## indium gallium zinc oxide (No. 160), silicon dopant on a gallium site
HSE results
remark: a further charge may be stable; this method missed its lab check
most positive stable charge state: 1 e
lowest thermodynamically stable charge state: 0.00 e

## shorted capacitor of wurtzite Al0.67Sc0.33N (0001) on Pt(111) and under Al(111), 8 cation planes thick, ordered alloy with zigzag chains of the rarer cation, fcc Pt and fcc Al strained to fit the film, abrupt single-domain model, polarized toward the top interface
r²SCAN+rVV10 results
remark: not checked against measurements
polarisation along the film normal at mid-thickness as a proportion of its bulk value: 95 %

## amorphous In-Ga oxide (In:Ga = 1:1), Ga atom (bonded to 4 O; 2.75 Å from the defect) at interstitial H (charge +1; as a hydroxyl; nearest metals In at 2.7 Å, In at 2.7 Å, Ga at 2.8 Å, In at 2.8 Å and In at 2.9 Å)
HSE06 on r²SCAN geometries results
remark: such values missed their lab check; a learned potential made the glass; includes a lasting rearrangement of the glass
nuclear quadrupole coupling constant C_Q of ⁷¹Ga: 15.4 MHz

## amorphous Ga-Zn oxide (Ga:Zn = 1:2), O vacancy (charge +1)
r²SCAN results
remark: not checked against measurements; a learned potential made the glass; such forms are almost never the stable ones; some sites may ionize in a larger cell; some sites aren't minima in HSE06
mean overall electron spin resonance rms line width due to In, Ga and H hyperfine structure across 26 sites: 49.3 mT
minimum standard deviation of the full EPR spectrum due to In, Ga and H hyperfine coupling among 26 sites: 1.1 mT
rms width of the whole ESR spectrum from In, Ga and H hyperfine splittings (largest of 26 sites): 143.0 mT
SD (1σ) of the rms width of the whole EPR hyperfine pattern (In, Ga and H nuclei, 26 sites): 36.4 mT

## a-SiO2 with a surface OH coverage of 4.1 per nm², reaction O-H* + Ru(chd)(CO)3 → O-Ru(CO)3(chd·H)* (Ru(chd)(CO)3 = tricarbonyl(1,3-cyclohexadiene)ruthenium) at a full inhibitor layer of butylphosphonic acid (bound by BuPO3H2 + OH* → PC4H10O3* + H2O; 3.4 per nm²), less one molecule per cell,, supercell area 1.45 nm², p_gas = 10 Pa
transition-state theory on ωB97M-V//r²SCAN+rVV10 results
remark: not checked against measurements; one patch of a glass that a learned potential made; the slab has a lower form; with estimated vibrations
log10(k/s⁻¹) from the adsorbed state at 250 °C: -12.9

## t-Hf0.5Zr0.5O2 (space group P42/nmc) co-doped with 12.5% Al and 6.25% Ce on cation sites plus 3.12% compensating V_O per O site, 0 GPa, Hf13Zr13Al4Ce2O62 quasirandom supercell, single configuration
r²SCAN+rVV10 results
remark: not checked against measurements; the tetragonal cell is distorted, and is tetragonal only on average
smallest of the three pseudocubic lattice parameters: 5.069 Å
intermediate pseudocubic lattice parameter: 5.075 Å
longest pseudocubic axis: 5.202 Å

## amorphous In-Ga-Zn-O (In:Ga:Zn = 1:2:1), Ga atom (bonded to 4 O; 3.29 Å from the defect) at an O vacancy holding two H (charge 0; as two H on metals; the missing O was bonded to 1 In, 2 Ga and 1 Zn; nearest metals Ga at 1.8 Å, Ga at 2.1 Å, In at 2.1 Å, Zn at 2.6 Å and Zn at 3.6 Å)
r²SCAN results
remark: such values missed their lab check; a learned potential made the glass
nuclear quadrupole coupling constant C_Q of ⁷¹Ga: 18.1 MHz
asymmetry parameter of the nuclear quadrupole interaction: 0.73

## Zr–Bi pair (neutral atoms, isolated), lowest unrestricted SCF solution located
scalar-relativistic PBE0 results
remark: unlike r2SCAN's
N↑ − N↓ at 2 Å separation: 1